DFT results

At the HSE06+D4 level, the AsBiGaIn (11$\bar{2}$0) surface [R3m, rhombohedral] (6.6-Å-thick slab) shows an E$_{vac}$ − E$_{VBM}$ of 4.7 eV.